DFT results

ZrVAl (#38) was studied in PBE, where its largest local spin magnetic moment μ$_{spin}$ equals 0.000 μB.